Calculated properties

Ir4InBi12 (Im-3) by r2SCAN+rVV10 → single-crystal elastic constant C11 173 GPa, single-crystal elastic constant C12 46.9 GPa, single-crystal elastic constant C44 34.0 GPa